| formula | symmetry | case | method | electron affinity [eV] |
|---|---|---|---|---|
| Cs2SnCl2At2 | I4/mmm, tetragonal | (100) face, 11.1 Å thick | HSE | 2.63 |